Ni<sub>2</sub>FeOF<sub>5</sub> in Pmn2<sub>1</sub> by HSE06 hybrid DFT (remark: from a coarse k-mesh) -> mean altermagnetic spin-splitting energy calculated with the HSE06 hybrid functional 0.000 eV
Cs<sub>2</sub>MnCl<sub>4</sub>F<sub>2</sub> in I4/mmm by a test of r²SCAN+U+rVV10's magnetic order (no splitting calculated) -> mean altermagnetic spin-splitting energy calculated with the HSE06 hybrid functional 0.000 eV
LiSc2Cl6 in P42/mnm by a test of r²SCAN's magnetic order (no splitting calculated) -> mean altermagnetic spin-splitting energy calculated with the HSE06 hybrid functional 0.000 eV
Na<sub>4</sub>Mn<sub>2</sub>O<sub>5</sub> in Fddd by a test of r²SCAN's magnetic order (no splitting calculated) -> mean altermagnetic spin-splitting energy calculated with the HSE06 hybrid functional 0.000 eV
tetragonal spinel MgMn<sub>2</sub>O<sub>4</sub> by a study of an altermagnet's splitting in HSE06 (with PBE+U's k-mesh correction) -> mean altermagnetic spin-splitting energy calculated with the HSE06 hybrid functional 0.078 eV
FeF<sub>4</sub> in P-42<sub>1</sub>m by a test of r²SCAN+U's magnetic order (no splitting calculated) -> mean altermagnetic spin-splitting energy calculated with the HSE06 hybrid functional 0.000 eV
perovskite KVF3 in Pm-3m by a test of r²SCAN+U's magnetic order (no splitting calculated) -> mean altermagnetic spin-splitting energy calculated with the HSE06 hybrid functional 0.000 eV
CsMn<sub>4</sub>As<sub>3</sub> in P4/mmm by a test of r²SCAN+rVV10's magnetic order (no splitting calculated) -> mean altermagnetic spin-splitting energy calculated with the HSE06 hybrid functional 0.000 eV
MnSnBr<sub>4</sub> in P2<sub>1</sub>2<sub>1</sub>2 by a study of an altermagnet's splitting in HSE06 (with r²SCAN+U+rVV10's k-mesh correction) -> mean altermagnetic spin-splitting energy calculated with the HSE06 hybrid functional 0.037 eV
PbNiO<sub>3</sub> in Pnma by a study of an altermagnet's splitting in HSE06 (with r²SCAN+U's k-mesh correction) -> mean altermagnetic spin-splitting energy calculated with the HSE06 hybrid functional 0.022 eV
cubic Cs<sub>2</sub>AgFeCl<sub>6</sub> by a test of r²SCAN's magnetic order (no splitting calculated) -> mean altermagnetic spin-splitting energy calculated with the HSE06 hybrid functional 0.000 eV
Ba4Mn3O10 in Cmce by a study of an altermagnet's splitting in HSE06 (with r²SCAN's k-mesh correction) (remark: from a coarse k-mesh) -> mean altermagnetic spin-splitting energy calculated with the HSE06 hybrid functional 0.006 eV